wurtzite AlN with Mg on 16.7% of the cation sites and Ge on 16.7% of the cation sites, stress-free, one quasi-random Al32Mg8Ge8N48 cell, single domain by GGA-PBEsol (remark: not checked against measurements) -> piezoelectric modulus e33 1.38 C/m², piezoelectric modulus e31 -0.59 C/m², piezoelectric modulus e15 -0.35 C/m², effective e31 of a clamped film -1.01 C/m²
In1 N1, hydrogen interstitial, +1 charge state, 1 × 10²⁰ defects per cm³, excluding scattering by free carriers, isotropic average by PBEsol (partly with r²SCAN force constants) + T-matrix and Boltzmann transport (remark: the same calculation in r2SCAN missed its lab check on dopants that give free carriers; the defect's scattering is probably a little low; from a small supercell, whose images affect the defect strongly; the host's gap nearly or wholly closes in this functional; rough, as an atom is too loosely held to be harmonic) -> κ_lat(200 K) 84.9 W/m·K, κ_lat(400 K) 46.7 W/m·K, κ_lat(600 K) 32.2 W/m·K
HNMe2 adsorbed on bare α-Al2O3(0001), coverage 0.73 per nm², intact by RPA@PBEsol//r²SCAN+rVV10 -> adsorption energy (negative if bound) -2.06 eV
gaseous In(NH2)2⁺, cation of: diamidoindium by ωB97M-V//ωB97X-D3(BJ) -> ground-state spin multiplicity (2S + 1) 1
α-cristobalite SiO2(101) with 4.9 single silanols per nm², reaction O-H* + AlMe2(OiPr) → O-AlMe2* + iPrOH (first ligand exchange), 1.63 nm² cell by HSE06-D3(BJ)//r²SCAN+rVV10 with a ωB97M-V cluster correction (remark: not checked against measurements) -> ΔE_ads of the pre-reaction complex (negative when bound) -1.62 eV, reaction energy with reactants and products at infinite separation -0.87 eV, ΔE (separated reactants → adsorbed products, before desorption) -2.20 eV, E_des of the gas-phase product 1.33 eV
amorphous-phase InGaZnO4, In atom (with a share of the trapped electrons; neighbours O at 2.17, 2.19, 2.26, 2.30 and 2.31 Å; nearest metal In at 2.97 Å; 3.21 Å from the defect) at interstitial H (charge -1; as a hydroxyl; nearest metals Ga at 2.5 Å, Ga at 2.5 Å, Ga at 2.8 Å, Ga at 2.9 Å and In at 3.0 Å) by r²SCAN ΔSCF (remark: not checked against measurements; a learned potential made the glass; metals trap two of the electrons, and in HSE06 such forms are almost never as stable as charge +1; includes a lasting rearrangement of the glass; without the cell's charged background, about 0.2 eV higher per unit of positive charge) -> In 3d chemical shift in binding energy, referenced to the average of all In sites in the defect-free film -0.15 eV
a free-standing (101) film of 8 cation layers cut from polar orthorhombic (Pca21) HfO2, polar axis c, with 1 × (O replaced by N on the positive face and H⁺ added on the negative face) per 36 Å² cell by HSE06 on r²SCAN+rVV10 geometries (remark: not checked against measurements; sensitive to the arrangement of H; the k-mesh can miss a band edge) -> IP of the P+ surface 7.05 eV, ionization energy of the negative polar surface 6.21 eV, E_vac − E_CBM at the positive polar face 2.27 eV, P− surface electron affinity 1.44 eV, calculated electronic band gap (counting any surface states) 4.77 eV
unfunctionalized TiN(100), ordered monolayer of the amine C6H7N (R-NH2 → RNH2*, R = phenyl), coverage 4.48 molecules nm⁻², 2 per surface cell by rev-vdW-DF2 -> average number of molecule–surface bonds 1 per molecule, average length of the bonds between the molecule's nitrogen and surface titanium 2.42 Å
zirconium-doped wurtzite GaN (6.25% of the cation sites) with 2.08% compensating cation vacancies, stress-free, Ga44Zr3N48 SQS supercell, one configuration, monodomain by GGA-PBEsol (remark: the same calculation in r2SCAN+rVV10 missed its lab check) -> d33 3.7 pm/V, d31 -1.7 pm/V, d15 -3.7 pm/V, clamped-film piezoelectric coefficient d33,f along c 2.74 pm/V
B20 RuSi, fluorine interstitial by HSE -> nearest-neighbor F-Si distance (charge state +1) 1.68 Å, nearest-neighbor F-Si distance (charge state 0) 1.69 Å
gas-phase dissociative electron attachment e⁻ + Si(CH2SiMe3)Cl3 → Si(CH2SiMe3)Cl2⁻ + Cl by r²SCAN-D4//ωB97X-D3(BJ) (remark: not checked against measurements) -> thermochemical reaction threshold ΔE(0 K) 2.64 eV
PhSH adsorbed on 4H-SiC(0001), with one OH on each top Si atom, undissociated, 1.02 molecules/nm² by ωB97M-V//r²SCAN+rVV10 (remark: not checked against measurements; an idealized termination) -> adsorption energy (negative if bound) -0.67 eV